With r²SCAN+rVV10, we obtain for ZrAs in Fm-3m a width of the energy window where the principal components of Re ε differ in sign of 0.00 eV, a C* of 4, a CIELAB L* of 68, a red–green coordinate a* of -3, a b* color value (+ yellow, − blue) of -4 and a lowest plasma energy E$_{p}$ over electric-field directions of 6.17 eV.

With r²SCAN, we obtain for Ba$_{15}$O$_{14}$ in No. 166 a width of the energy window where the principal components of Re ε differ in sign of 0.00 eV, a C* of 10, a CIELAB L* of 39, a red–green coordinate a* of 3, a b* color value (+ yellow, − blue) of -10 and a lowest plasma energy E$_{p}$ over electric-field directions of 0.66 eV.

With r²SCAN, we obtain for Sc$_{2}$SbBr$_{2}$ in No. 164 a width of the energy window where the principal components of Re ε differ in sign of 0.63 eV, a C* of 9, a CIELAB L* of 49, a red–green coordinate a* of 7, a b* color value (+ yellow, − blue) of -6 and a lowest plasma energy E$_{p}$ over electric-field directions of 0.44 eV.

Calculations on Cu2ZnGeTe4 in I-42m with r²SCAN+rVV10 yield a width of the energy window where the principal components of Re ε differ in sign of 0.00 eV, a C* of 5, a CIELAB L* of 64, a red–green coordinate a* of -4, a b* color value (+ yellow, − blue) of -4 and a solar absorptivity of a planar surface of 66 %.

Calculations on Mg8Ti3TaCO7N4 in P63mc with r²SCAN yield a width of the energy window where the principal components of Re ε differ in sign of 0.11 eV, a C* of 15, a CIELAB L* of 45, a red–green coordinate a* of 11, a b* color value (+ yellow, − blue) of -10 and a lowest plasma energy E$_{p}$ over electric-field directions of 0.00 eV.

Calculations on Sr$_{7}$LaSi$_{16}$ in No. 65 with r²SCAN+rVV10 yield a width of the energy window where the principal components of Re ε differ in sign of 0.20 eV, a C* of 17, a CIELAB L* of 76, a red–green coordinate a* of 8, a b* color value (+ yellow, − blue) of 15 and a lowest plasma energy E$_{p}$ over electric-field directions of 2.59 eV.

With r²SCAN, we obtain for NiZnGa$_{2}$ in No. 136 a width of the energy window where the principal components of Re ε differ in sign of 0.00 eV, a C* of 5, a CIELAB L* of 83, a red–green coordinate a* of 1, a b* color value (+ yellow, − blue) of 5 and a lowest plasma energy E$_{p}$ over electric-field directions of 3.30 eV.

With r²SCAN+rVV10, we obtain for CrO2 in Pbcn a width of the energy window where the principal components of Re ε differ in sign of 0.00 eV, a C* of 3, a CIELAB L* of 51, a red–green coordinate a* of -3, a b* color value (+ yellow, − blue) of 0.0 and a solar absorptivity of a planar surface of 68 %.

With r²SCAN, we obtain for Cu$_{21}$OTe$_{16}$ in No. 1 a width of the energy window where the principal components of Re ε differ in sign of 0.00 eV, a C* of 11, a CIELAB L* of 54, a red–green coordinate a* of 4, a b* color value (+ yellow, − blue) of -10 and a lowest plasma energy E$_{p}$ over electric-field directions of 1.61 eV.

With r²SCAN, we obtain for Nb2Se in P4/nmm a width of the energy window where the principal components of Re ε differ in sign of 0.00 eV, a C* of 6, a CIELAB L* of 75, a red–green coordinate a* of 2, a b* color value (+ yellow, − blue) of 5 and a lowest plasma energy E$_{p}$ over electric-field directions of 1.60 eV.

With r²SCAN, we obtain for Mg$_{7}$Ga$_{3}$ in No. 186 a width of the energy window where the principal components of Re ε differ in sign of 0.00 eV, a C* of 0.0, a CIELAB L* of 90, a red–green coordinate a* of 0.00, a b* color value (+ yellow, − blue) of 0.0 and a lowest plasma energy E$_{p}$ over electric-field directions of 4.75 eV.

Calculations on AsSe$_{2}$ in No. 164 with r²SCAN yield a width of the energy window where the principal components of Re ε differ in sign of 0.00 eV, a C* of 14, a CIELAB L* of 67, a red–green coordinate a* of 1, a b* color value (+ yellow, − blue) of -14 and a lowest plasma energy E$_{p}$ over electric-field directions of 3.86 eV.

Calculations on Ca$_{2}$In$_{13}$Sb in No. 123 with r²SCAN+rVV10 yield a width of the energy window where the principal components of Re ε differ in sign of 0.00 eV, a C* of 2, a CIELAB L* of 94, a red–green coordinate a* of 0.00, a b* color value (+ yellow, − blue) of 2 and a lowest plasma energy E$_{p}$ over electric-field directions of 5.23 eV.

Calculations on Pt$_{2}$S$_{3}$ in No. 166 with r²SCAN+rVV10 yield a width of the energy window where the principal components of Re ε differ in sign of 0.13 eV, a C* of 2, a CIELAB L* of 76, a red–green coordinate a* of -2, a b* color value (+ yellow, − blue) of 0.0 and a lowest plasma energy E$_{p}$ over electric-field directions of 0.64 eV.

With r²SCAN, we obtain for Ta$_{3}$Zn$_{3}$N in No. 227 a width of the energy window where the principal components of Re ε differ in sign of 0.00 eV, a C* of 1, a CIELAB L* of 74, a red–green coordinate a* of -1, a b* color value (+ yellow, − blue) of 1 and a lowest plasma energy E$_{p}$ over electric-field directions of 2.16 eV.

Calculations on Ti2MoSi2N6 in P63/mmc with r²SCAN yield a width of the energy window where the principal components of Re ε differ in sign of 0.11 eV, a C* of 19, a CIELAB L* of 51, a red–green coordinate a* of 12, a b* color value (+ yellow, − blue) of -15 and a lowest plasma energy E$_{p}$ over electric-field directions of 0.15 eV.

Calculations on Li$_{3}$Mg$_{3}$Pd$_{3}$Si$_{2}$P in No. 44 with r²SCAN yield a width of the energy window where the principal components of Re ε differ in sign of 0.00 eV, a C* of 13, a CIELAB L* of 59, a red–green coordinate a* of 0.00, a b* color value (+ yellow, − blue) of -13 and a lowest plasma energy E$_{p}$ over electric-field directions of 3.78 eV.

With r²SCAN, we obtain for Y$_{3}$SnSe$_{2}$ in No. 164 a width of the energy window where the principal components of Re ε differ in sign of 0.00 eV, a C* of 4, a CIELAB L* of 66, a red–green coordinate a* of 4, a b* color value (+ yellow, − blue) of 0.0 and a lowest plasma energy E$_{p}$ over electric-field directions of 2.70 eV.

With r²SCAN, we obtain for MgCd$_{3}$ in No. 221 a width of the energy window where the principal components of Re ε differ in sign of 0.00 eV, a C* of 3, a CIELAB L* of 95, a red–green coordinate a* of -3, a b* color value (+ yellow, − blue) of 0.0 and a lowest plasma energy E$_{p}$ over electric-field directions of 9.26 eV.

With r²SCAN+rVV10, we obtain for LiMgPtAuSb$_{2}$ in No. 25 a width of the energy window where the principal components of Re ε differ in sign of 0.00 eV, a C* of 34, a CIELAB L* of 66, a red–green coordinate a* of 25, a b* color value (+ yellow, − blue) of 23 and a lowest plasma energy E$_{p}$ over electric-field directions of 4.86 eV.

Calculations on SnV$_{6}$O$_{12}$ in No. 148 with r²SCAN yield a width of the energy window where the principal components of Re ε differ in sign of 0.00 eV, a C* of 5, a CIELAB L* of 47, a red–green coordinate a* of 0.00, a b* color value (+ yellow, − blue) of -5 and a lowest plasma energy E$_{p}$ over electric-field directions of 0.56 eV.

With r²SCAN, we obtain for Sr$_{4}$TlPb$_{3}$ in No. 229 a width of the energy window where the principal components of Re ε differ in sign of 0.00 eV, a C* of 24, a CIELAB L* of 82, a red–green coordinate a* of 6, a b* color value (+ yellow, − blue) of 23 and a lowest plasma energy E$_{p}$ over electric-field directions of 5.60 eV.

Calculations on Ga4Hf4N4S3 in P-3m1 with r²SCAN+rVV10 yield a width of the energy window where the principal components of Re ε differ in sign of 0.48 eV, a C* of 25, a CIELAB L* of 72, a red–green coordinate a* of 3, a b* color value (+ yellow, − blue) of 25 and a lowest plasma energy E$_{p}$ over electric-field directions of 0.17 eV.

With r²SCAN, we obtain for Ho$_{5}$Al$_{4}$ in No. 193 a width of the energy window where the principal components of Re ε differ in sign of 0.00 eV, a C* of 12, a CIELAB L* of 80, a red–green coordinate a* of 3, a b* color value (+ yellow, − blue) of 12 and a lowest plasma energy E$_{p}$ over electric-field directions of 1.64 eV.

Calculations on WRu$_{3}$ in No. 187 with r²SCAN yield a width of the energy window where the principal components of Re ε differ in sign of 0.00 eV, a C* of 4, a CIELAB L* of 86, a red–green coordinate a* of 1, a b* color value (+ yellow, − blue) of -4 and a lowest plasma energy E$_{p}$ over electric-field directions of 6.46 eV.

With r²SCAN, we obtain for MgScTi6N8 in Fm-3m a width of the energy window where the principal components of Re ε differ in sign of 0.00 eV, a C* of 18, a CIELAB L* of 52, a red–green coordinate a* of 17, a b* color value (+ yellow, − blue) of -4 and a lowest plasma energy E$_{p}$ over electric-field directions of 5.78 eV.

Calculations on GeSb$_{3}$Se$_{6}$ in No. 146 with r²SCAN yield a width of the energy window where the principal components of Re ε differ in sign of 0.00 eV, a C* of 4, a CIELAB L* of 76, a red–green coordinate a* of 0.00, a b* color value (+ yellow, − blue) of -4 and a lowest plasma energy E$_{p}$ over electric-field directions of 1.17 eV.

Calculations on Hf7C5Cl4 in P-3m1 with r²SCAN yield a width of the energy window where the principal components of Re ε differ in sign of 0.00 eV, a C* of 20, a CIELAB L* of 52, a red–green coordinate a* of 3, a b* color value (+ yellow, − blue) of -20 and a lowest plasma energy E$_{p}$ over electric-field directions of 0.23 eV.

With r²SCAN, we obtain for KPt$_{2}$Zn$_{2}$ in No. 139 a width of the energy window where the principal components of Re ε differ in sign of 0.00 eV, a C* of 1, a CIELAB L* of 74, a red–green coordinate a* of 1, a b* color value (+ yellow, − blue) of 0.0 and a lowest plasma energy E$_{p}$ over electric-field directions of 4.06 eV.

Calculations on Li$_{4}$YMg$_{12}$Al$_{12}$ in No. 217 with r²SCAN yield a width of the energy window where the principal components of Re ε differ in sign of 0.00 eV, a C* of 1, a CIELAB L* of 89, a red–green coordinate a* of 1, a b* color value (+ yellow, − blue) of -1 and a lowest plasma energy E$_{p}$ over electric-field directions of 3.73 eV.

With r²SCAN, we obtain for ScAl$_{5}$N$_{5}$ in No. 156 a width of the energy window where the principal components of Re ε differ in sign of 0.01 eV, a C* of 9, a CIELAB L* of 48, a red–green coordinate a* of -9, a b* color value (+ yellow, − blue) of 1 and a lowest plasma energy E$_{p}$ over electric-field directions of 0.00 eV.

Calculations on La2Pd3Si5 in Ibam with r²SCAN yield a width of the energy window where the principal components of Re ε differ in sign of 0.00 eV, a C* of 2, a CIELAB L* of 76, a red–green coordinate a* of 0.00, a b* color value (+ yellow, − blue) of 2 and a lowest plasma energy E$_{p}$ over electric-field directions of 2.44 eV.